Computed values

When a (100)-oriented Li2TlAsS4 surface in No. 121 (13.2 Å thick) is calculated with rev-vdW-DF2, the ionization energy is 6.03 eV.
When a (001)-oriented alpha-PbCl2-type manganese(II) fluoride surface (6.9 Å thick) is calculated with DFT-PBEsol (remark: not the ground state), the ionization energy is 5.47 eV.
We ran DFT-r2SCAN on a (001)-oriented Ba2PbF6 surface in No. 71 (12.8 Å thick) and found that its ionization energy is 5.47 eV.
We ran HSE03 on a (100) slab of vanadium dioxide (VO2) in No. 87 (10.0 Å thick) and found that its ionization energy is 6.81 eV.
We ran HSE06@PBE on the (010) surface of LiC2HO2 in P-1 (14.1 Å film) and found that its ionization energy is 7.30 eV.
When a (010)-oriented CuBiO2 surface in No. 12 (7.2 Å thick) is calculated with AM05, the ionization energy is 4.45 eV.
When a neutral chlorine-site vacancy (site 1 of 3) in a sheet of AgCoCl3 (supercell size: 20 atoms) is calculated with DFT-HSE06 (remark: not the ground state; doubtful: the run may have ended in a false, metastable or unconverged electronic or spin state), the ionization energy is 6.82 eV.
We ran DFT (LDA) on the (001) surface of BaCu2S2 in Pnma (15.3 Å film) and found that its ionization energy is 3.08 eV.
We ran r2SCAN+rVV10 on a 2D sheet of TlCdFBr2 in No. 11 (1-layer-thick film) and found that its ionization energy is 6.91 eV.
When a (100)-oriented Ga2Al3As3Sb2 surface in No. 44 (8.3 Å thick) is calculated with MS-B86bl, the ionization energy is 4.81 eV.
When a (11-20)-oriented Na4AgCl5 surface in No. 166 (7.9 Å thick) is calculated with BLYP, the ionization energy is 5.13 eV.
We ran WC on the (010) surface of In3PSb2 in Cm (6.7 Å film) and found that its ionization energy is 4.62 eV.
When a (11-20)-oriented LaNiO6I surface in No. 149 (7.8 Å thick) is calculated with DFT-r2SCAN, the ionization energy is 5.82 eV.
We ran DFT-PBEsol on a (100)-oriented Y2MnAsO8 surface in No. 119 (10.6 Å thick) and found that its ionization energy is 5.72 eV.
When a (010) slab of cesium tin fluoride (CsSnF3) in No. 62 (9.0 Å thick) is calculated with DFT-PBEsol, the ionization energy is 5.34 eV.
We ran DFT-HSE06 on a (11-20)-oriented ZnInAsTe surface in No. 160 (8.6 Å thick) and found that its ionization energy is 5.52 eV.